First-principles data

r2SCAN+rVV10 run on clean (110) surface of molybdenum, Mo(CO)6 adsorbed on a full inhibitor layer of isopropanol (bound by iPrOH → C3H7O* + ½ H2; 3.9 per nm²), less one molecule per cell,, slab cell with a surface area of 1.54 nm² finished: shortest distance from the molecule's O to the surface's Mo = 2.32 Å, height of the precursor's Mo above the undisturbed layer's top heavy atom = 2.0 Å, net Bader charge of the adsorbed molecule = -0.28 e